Crystal  Symmetry  Case  Theory  Remark  Result
WTaS2Se2  P3m1  under 4 GPa pressure  PBE+D3(BJ)  -  atomic volume 18.2 Å^3/atom
Li5AuCl6  R3  uniaxial strain ε = +2.4% along [0001]  DFT-PBE  -  lattice parameter a 6.778 Å; c-axis length 19.92 Å; ρ 2.794 g cm⁻³; average nearest-neighbor distance ⟨dNN⟩ 2.395 Å; shortest Cl–X distance (X in the first shell) 2.384 Å; d_max from Cl to its first coordination shell 2.653 Å
ordered MoS1.5Se0.5  P2_1/m  uniaxial strain ε = +1.5% along [010]  optB88-vdW  -  harmonic average of the effective mass of holes over crystal directions 0.739 m_0
cryolite-type ScNa3Cl6  -  -2.4% biaxial strain parallel to (001), zero out-of-plane strain  DFT-HSE06  -  calculated band gap Eg 5.70 eV
Sr2HfTaO6  P4/mcc  -  DFT-PBE  -  atomic volume 13.6 Å^3/atom
Ge2Pb3C3Sn2  R3m  -  DFT-PBEsol  -  electronic DOS in a window of about ±0.2 eV centered on the Fermi energy 0.231 states/eV per atom
CeO  R3m  -  DFT-PBEsol  not the ground state  net spin moment 0.03 μB per atom
ordered Hf0.25Ti0.75O2  Cmmm  under biaxial strain of +1.5% in the (100) plane  GFN1-xTB (tight binding)  -  harmonic average of the effective mass of holes over crystal directions 0.811 m_0; strain energy per atom 4.161 meV per atom; average in-plane stress (tensile positive) 4.420 GPa
SnZr2Ba3O9  P4/mmm  under 4 GPa pressure  PET-MAD-S 1.6 (machine-learned potential)  -  atomic volume 14.3 Å^3/atom
ZnMgGe2O6  Cm  -  rigid-ion Morse (force field)  -  incompressibility 124 GPa
TaBiSr2O6  R-3  -  DFT-PBEsol  -  atomic volume 14.6 Å^3/atom
Cu2FeSnSe4  Fmm2  -2.4% biaxial strain in the (100) plane  DFT-PBEsol  -  net spin moment 0.00 μB per atom